First-principles data

gaseous CF3OO, name: trifluoromethylperoxyl radical | r2SCAN-D4//ωB97X-D3(BJ) (remark: not checked against measurements) | vertical ionization energy 11.79 eV | adiabatic ionization energy (the cation is in loosely held pieces) 10.25 eV | vertical electron affinity 1.37 eV | anion vertical detachment energy 2.85 eV
(110)-oriented rock-salt MgO/BeO superlattice, 7 and 1 cation planes in turn, stress-free, space group Pm, pseudocubic axes a ≤ b | r2SCAN+rVV10 (remark: not checked against measurements) | mean polar displacement of Mg along a 0.012 Å | mean polar displacement of Mg along b 0.012 Å | mean polar displacement of Mg along c 0.055 Å | ionic polarization from formal charges 26.1 μC/cm²
diamond cubic Si (Fd-3m), substitutional Se impurity (Se_Si), lowest formation energy configuration for each q | HSE06 | transition level above valence band (+1/0) 0.89 eV | pressure coefficient of the transition level's height above the valence band (+1/0) -7 meV/GPa | pressure coefficient of the transition level's depth below the conduction band (+1/0) -10 meV/GPa [observed: Si (Fd-3m): defect level below the conduction band = 0.3 eV (for Se, donor, neutral substitutional Se (B-center), DLTS)]
gas-phase dissociative ionization e⁻ + MgMeCl → MgCl + CH3⁺ + 2 e⁻ | PBE0-D3(BJ)//ωB97X-D3(BJ) (remark: not checked against measurements) | thermochemical threshold energy at 0 K 12.57 eV
a free-standing (100) film of 6 cation layers cut from rutile (P42/mnm) TiO2, 2×2 cell, with 3 NH3 taken up on each face per 54 Å² cell | r2SCAN on r2SCAN+rVV10 geometries (remark: not checked against measurements; sensitive to the arrangement of H) | magnitude of the difference between its faces' vacuum levels 0.01 eV
gaseous InClI2, name: chlorodiiodoindium | binary-encounter-Bethe (BEB) theory on Hartree-Fock orbitals with an ωB97M-V threshold (remark: not checked against measurements) | electron-impact ionization rate coefficient (Maxwellian electrons, kT = 2 eV) 6e-16 m³/s | electron-impact ionization rate coefficient (Maxwellian electrons, kT = 3 eV) 4.8e-15 m³/s | electron-impact ionization rate coefficient (Maxwellian electrons, kT = 5 eV) 2.9e-14 m³/s | electron-impact ionization rate coefficient (Maxwellian electrons, kT = 10 eV) 1.4e-13 m³/s
the reaction CH3CH2OH* + Cl* → CH3CH2O* + HCl* on Ni(111) | harmonic transition-state theory on RPBE//rev-vdW-DF2 | log10 of the forward rate constant in s⁻¹ (200 °C, per site at unit coverages) 0.9 | log10 of the forward rate constant in s⁻¹ (300 °C, per site at unit coverages) 3.0 | log10 of the forward rate constant in s⁻¹ (400 °C, per site at unit coverages) 4.5 | log10 of the backward rate constant in s⁻¹ (300 °C, per site at unit coverages) 10.1
lanthanum-doped GaN, hexagonal BN-like polymorph with planarity enforced, 16.7% cation-site doping, lattice-matched in plane to wurtzite (0001), biaxially strained by +1%, one SQS supercell (Ga40La8N48) | PBEsol (remark: not checked against measurements) | energy relative to the wurtzite film 396.6 meV per formula unit
F⁻ production by DEA to gas-phase HfF2 with HfF as the neutral fragment | ωB97M-V//ωB97X-D3(BJ) (remark: not checked against measurements; the spin-orbit correction may lower a closed shell slightly too much) | thermochemical threshold energy at 0 K 3.37 eV
interstitial F at the coincidence interface of Si-terminated CoSi2(111) with Ta-terminated WC-type TaN(0001), one solute atom per 0.86 nm², matched at 7:12 surface cells, rotated by 10.9°, TaN strained by -2.2% and -2.2% | r²SCAN (remark: this method missed its lab check; an idealized interface, with no sites tried inside the TaN; the conductor would break within itself first) | Rice-Wang change in the work of separation per solute atom (negative if embrittling) (solute on the TaN fracture surface) -3.36 eV | change in the work of separation per area (solute on the TaN fracture surface) -0.63 J/m²
gas-phase dissociative electron attachment e⁻ + AsCl2(OEt) → AsCl(OEt) + Cl⁻ | PBE0-D3(BJ)//ωB97X-D3(BJ) (remark: not checked against measurements) | thermochemical threshold energy at 0 K -0.12 eV
unsupported (-111) nanosheet comprising 3 cationic layers of m-ZrO2 (P21/c), relaxed in-plane lattice parameters, as-cut surface areas, clean surfaces | r2SCAN on r2SCAN+rVV10 geometries (remark: not checked against measurements) | surface energy (mean of both faces) 1.11 J/m² | energy relative to the bulk monoclinic (P21/c) phase 510.7 meV per cation | magnitude of the difference between its faces' vacuum levels 0.00 eV
the gas-phase ligand exchange RhCl(PF3)2 + AlI3 → RhI(PF3)2 + AlClI2 | PW6B95-D3(BJ)//ωB97X-D3(BJ) (remark: not checked against measurements) | reaction enthalpy at 298 K -44.6 kJ/mol
first transition state in the aqueous cleavage of the Si-O bond of Si(OH)3-OGe(OH)3 (a cluster model of SiGe's oxide) by HF with H3O⁺, 3 further explicit waters, etchant at 1 mol/L, its parts already together, associative path; at this point: Si-F forms and H transfer | B3LYP-D4/C-PCM | Si-O distance (bond to the leaving group) 1.643 Å | magnitude of the imaginary frequency 181 cm-1 | Si-F distance (forming bond) 2.078 Å | angle between the forming bond and the bond to the leaving group 86 degrees
gaseous Cr(PF3)3, name: tris(trifluorophosphine)chromium | ωB97M-V without VV10//ωB97X-D3(BJ) (remark: a ground state's spin is unsure) | dipole moment 1.81 D
gas-phase reaction AlH2(MeCp) → AlH + MeCpH, MeCpH: 1-methylcyclopentadiene | r2SCAN-D4//PBE0-D3(BJ) (remark: the same calculation in ωB97M-V missed its lab check on main-group barriers; the saddle lies below the separated products; a bond opens before this saddle, over an unknown barrier) | activation enthalpy at 298 K (one step) 199.2 kJ/mol
Cu2O(100) with 5.6 bridging OH per 100 Å² (model for the native oxide on copper), reaction Ru(C6H6)(chd) → C12H13Ru* + H* (by C-H scission, and then H2O leaves to the gas, taking the surface's OH with it; Ru(C6H6)(chd) = (benzene)(1,3-cyclohexadiene)ruthenium), 1.43 nm² supercell, gas pressure 10 Pa | transition-state theory on optB88-vdW//r2SCAN+rVV10 (remark: not checked against measurements) | Arrhenius activation energy of desorption of the gaseous product (250 °C) 0.56 eV | log10 of the rate constant of desorption of the gaseous product in s⁻¹ (250 °C) 10.2
β-Si3N4(0001) slab terminated by 6.0 NH2 and 6.0 NH per square nanometer of surface, Br atom (bonded to Br) of intact adsorbed Br2, adsorbed at a surface density of 0.67 × 10¹⁴ per cm² | r2SCAN on r2SCAN+rVV10 geometries | Bader charge of Br (ground state) -0.33 e
Ru(0001), with a full layer of H in fcc hollows, surface Ru atom (bonded to 2 H and 9 Ru; level with the adsorbate-free surface's top heavy atom; one of 3 alike) beside reacted CF3 (turned into CHF3 (with H from the slab, with no bond to the surface)), coverage 0.99 per nm² | r2SCAN+rVV10 (remark: other products may be lower) | bond length Ru-H 1.89 Å | shortest bond length Ru-Ru 2.59 Å | longest bond length Ru-Ru 2.72 Å
wurtzite GaN with Zn on 8.33% of the cation sites and Ta on 4.17% of the cation sites, stress-free, one quasi-random Ga42Zn4Ta2N48 cell | r2SCAN+rVV10 | effective coordination number of N 4.0 | mean bond length of N 1.951 Å
HfSiO4 (I41/amd), N on O's site next to interstitial H, charge -1, spin 1/2, about C1 symmetry, nucleus: Hf with 8 O at 2.18 to 2.31 Å, with the most spin | r2SCAN on HSE06 geometries (remark: hardly checked against measurements for such a metal; this charge is never the stable one; the orbital term is left out, and may be large; the isotropic part lacks core polarization) | isotropic ¹⁷⁷Hf hyperfine coupling a -115 MHz | axial ¹⁷⁷Hf hyperfine coupling b (A∥ = a + 2b) -12.9 MHz
180° domain wall parallel to (31-40) in SiC (wurtzite, P6_3mc), IDB* structure, kink-kink separation 3.5 cells, kink-mediated wall motion using the existing kinks, ε_biax = -4% (⊥ polar axis) | LDA on r2SCAN+rVV10 geometries (remark: not checked against measurements) | wall energy 660 mJ/m² | barrier for the whole wall to move one step 346.3 mJ/m²
perovskite BaTiO3 with 6 Hf for Ti in 8 formula units, one quasi-random cell, stress-free, space group Pmc21, pseudocubic axes a ≤ b ≤ c, single domain at 0 K and fixed strain | LDA (remark: the same calculation in r2SCAN+rVV10 missed its lab check; the cell is polar, so this may be a frozen ferroelectric's response; its symmetry isn't settled) | mean static permittivity 58.5 | static permittivity along a 69.6 | static permittivity along b 69.7 | static permittivity along c 36.2
cubic AlAs, interstitial P (P_i) | r2SCAN with HSE06 band edges (remark: a lower state may be missing; the guest may have taken a host atom's site; a further charge may be stable) | highest stable charge 1 e